Calculated properties

EtSH adsorbed on Ge(111), with one H on each top Ge atom, coverage 0.80 per nm², intact
functional: r2SCAN+rVV10
remark: not checked against measurements
adsorption energy E_ads (negative = exothermic): -0.26 eV

HfO₂ (polar orthorhombic, No. 29) doped with Y and Nb on 6.25% and 6.25% of the cation sites respectively, (001)-oriented film at 0% epitaxial strain, biaxial, one Hf₂₈Y₂Nb₂O₆₄ special quasirandom structure, uniform switching through the Pbcm phase, oxygen ions passing through the cation planes
functional: LDA
remark: the same calculation in r2SCAN+rVV10 missed its lab check; real films switch at far lower fields
ideal coercive field from the steepest point of the switching energy profile, forward: 18.4 MV/cm
intrinsic coercive field for backward switching, from the steepest slope of the energy path: 18.4 MV/cm

Pt-Al compound Pt₂Al₃ (P3̄m1), isolated 0.52 nm thick (0001) slab, 5-atomic-layer slab, Al-terminated on both sides, unrelaxed spacing of 0.97 Å to the subsurface Pt layer, T = 300 K, transport along [112̄0], projected onto atomic spheres
functional: r2SCAN
layer-resolved ballistic conductance fraction (layer 1 from the top, Al plane): 7.6 %
layer-resolved ballistic conductance fraction (layer 2 from the top, Pt plane): 39.1 %
layer-resolved ballistic conductance fraction (layer 3 from the top, Al plane): 6.7 %

F-terminated m-HfO₂(1̄11) (18.3 F nm⁻²), intact adsorbed benzotriazole, surface coverage 0.76 nm⁻²
functional: r2SCAN on r2SCAN+rVV10 geometries
remark: the surface is metastable, as it has a lower form; a bond of the surface opens
ΔE_vac (adsorbate-covered minus adsorbate-free surface): -1.58 eV

α-cristobalite SiO₂(101) slab carrying 4.9 NH₂ per nm² of surface, Si atom (in Cl5Si2; bonded to 3 Cl and Si) of the adsorbed product of the step N-H* + Si2Cl6 → N-Si(SiCl3)Cl2* + HCl (SiCl3 = trichlorosilyl), surface coverage 0.61 nm⁻²
functional: PBEsol ΔSCF on r2SCAN+rVV10 geometries
remark: its lab check passed, but had no case like this; one of several forms of this termination; the surface is metastable, as it has a lower form; the product may have lower forms
Si 2p3/2 core ionization energy (relative to the vacuum level of the surface with no adsorbate, calibrated using one experimental peak): 107.36 eV
Si 2p3/2 core-level shift with respect to the substrate line: 0.56 eV

beta-gallia, Ca incorporated on the Ga sublattice, Ga site with 6 O ligands, mean bond length 2.00 Å, net spin moment 2 μB when the charge is +1 and 1 μB when it is 0, metastable geometry at charge 0
functional: HSE06
remark: the carrier changes its orbital on the way; the host also self-traps holes; from an extrapolated curve; such barriers missed their lab check, and real ones can be far lower
classical hole capture barrier at charge 0 from the configuration coordinate diagram: 0.07 eV
non-radiative hole-capture barrier by Marcus theory, starting from charge state 0: 0.08 eV

zinc-blende GaAs (F-43m), S on As's site next to Si on Ga's site, charge 0, atom: S with 3 Ga at 2.34 to 2.35 Å, part of the defect
functional: PBEsol ΔSCF on r2SCAN geometries
remark: such values missed their lab check, which had only other elements; one k-point can split like atoms by about 0.3 eV
S 2p BE shift referenced to the sulfur-on-arsenic defect with charge +1: -1.07 eV

clean GaN(101̄0) with its in-plane lattice constants changed by −1.5%, reaction NH3(g) → NH2* + H* (dissociative adsorption; NH2 goes to the Ga atom and H to the N atom) at two bonded surface atoms (bare Ga and bare N), cell cross-section 1.28 nm² parallel to the surface
functional: transition-state theory on r2SCAN+rVV10
remark: this method missed its lab check on barriers
log10[k(700 °C)/s⁻¹], starting from the adsorbed state: 9.2
log10[k(900 °C)/s⁻¹], starting from the adsorbed state: 9.9
log10[k(1100 °C)/s⁻¹], starting from the adsorbed state: 10.4

fcc Rh Σ9 (114)[11̄0] symmetrical tilt grain boundary containing H, interstitial site, solute coverage 3.26 atoms/nm²
functional: r2SCAN
d_min(H-Rh): 1.79 angstrom
Bader partial charge on the H solute: -0.12 e
normal expansion relative to the clean grain boundary: 0.06 angstrom

half-monolayer (2×1) phase of O in triply coordinated sites on W(110), surface W atom (bonded to H, O and 10 W, and to Si of the adsorbate; 1.1 Å below the adsorbate-free surface's top heavy atom) beside the adsorbed product of the step SiH3(NiPr2) → SiH3* + NiPr2*, surface coverage 0.88 nm⁻²
functional: r2SCAN ΔSCF on r2SCAN+rVV10 geometries
remark: its lab check passed, but had no case like this; the product may have lower forms
W 4f7/2 core-level binding energy (CLBE, Fermi-level reference, aligned to one measured peak): 31.50 eV
W 4f7/2 core-level shift with respect to the substrate line: 0.11 eV
W 4f7/2 XPS shift due to initial-state effects, measured from the substrate's own peak: 0.22 eV
W 4f7/2 XPS shift due to final-state effects, measured from the substrate's own peak: -0.11 eV

aqueous cleavage of the Si-As bond of SiH2(OH)-AsH2 (a cluster model of arsenic-doped silicon) by acid hydrolysis with H3O⁺, 3 extra explicit H2O, [etchant] = 1 M, associative pathway
functional: DLPNO-CCSD(T)/CBS//B3LYP-D4 plus ωB97M-V/SMD solvation
remark: this method missed its lab check; probably too high, as the hydronium must stay beside the bond
Gibbs free energy barrier at 25 °C (largest rise from the reactants or any preceding minimum): 93.3 kJ/mol
log10(k_Eyring/s⁻¹) per bond at 25 °C with 1 mol/L etchant: -3.5

In-Ga-Zn oxide (amorphous, 2:3:1 metal atomic ratio), O atom (bonded to 2 In and 1 Ga; to 1 In and 2 Ga without the defect; 3.99 Å from the defect) at an O vacancy (charge +2; the missing O was bonded to 2 In, 1 Ga and 1 Zn; nearest metals In at 2.1 Å, Ga at 2.2 Å, In at 2.3 Å, Zn at 2.6 Å and In at 3.2 Å)
functional: r2SCAN
remark: not checked against measurements; a learned potential made the glass; without the cell's charged background, about 0.2 eV higher per unit of positive charge; with the core hole its sign may differ
initial-state O 1s core-level binding energy shift relative to the O average in the defect-free film: -0.16 eV
ΔEB(O 1s, initial state) with respect to the same site in the defect-free cell: -0.14 eV

zinc-blende boron monophosphide, H incorporated on the P sublattice, 1×10²⁰ cm⁻³ defects in the +2 charge state, H displaced from the lattice site on relaxation, without phonon–carrier scattering
functional: r2SCAN + T-matrix and Boltzmann transport
remark: this method missed its lab check on dopants that give free carriers
defect contribution to the mean phonon scattering rate at 1.5 THz: 0.38 ns⁻¹
defect contribution to the mean phonon scattering rate at 2 THz: 1.2 ns⁻¹
defect contribution to the mean phonon scattering rate at 3 THz: 6.3 ns⁻¹
defect contribution to the mean phonon scattering rate at 4 THz: 21 ns⁻¹
defect contribution to the mean phonon scattering rate at 6 THz: 140 ns⁻¹
defect contribution to the mean phonon scattering rate at 8 THz: 200 ns⁻¹

the gas-phase reaction Ru(dmpd)2 + SiH(NH2)3 → RuH(dmpd) + Si(NH2)3(CH(C(CH2)(CH3))2), second reactant: a molecular model of a hydride on nitride; surface modeled: silicon nitride; dmpd: 2,4-dimethylpentadienyl
functional: PBE0-D3(BJ)//ωB97X-D3(BJ)
remark: not checked against measurements
enthalpy change of the reaction at 298 K: 237.4 kJ/mol

alpha-aluminium oxide (R3̄c), W incorporated on the Al sublattice, net magnetization 0 μB (q = -3), 1 μB (q = -4)
functional: r2SCAN
remark: one charge is never the lowest (negative U); an unsure charge correction; a lower state was found
mass-weighted displacement ΔQ between charge states -3 and -4: 9.64 amu^½ Å
largest atomic displacement between the -3 and -4 charge states: 1.27 angstrom

amorphous In-Ga-Zn oxide (In:Ga:Zn = 3:2:1), In atom (bonded to 6 O; 2.77 Å from the defect) at an O vacancy with one H 2.0 Å away (charge -1; as H on metal; the missing O was bonded to 3 In and 1 Ga; the metals nearest to the vacant site are Ga at 1.8 Å, In at 1.8 Å, In at 2.2 Å, In at 2.4 Å and Ga at 3.8 Å)
functional: LAK on r2SCAN geometries
remark: such values missed their lab check, which had only other elements; a learned potential made the glass; it may ionize in a larger cell; metals trap two of the electrons, and in HSE06 such forms are almost never as stable as charge +1
¹¹⁵In quadrupole coupling C_Q (eQV_zz/h): 153 MHz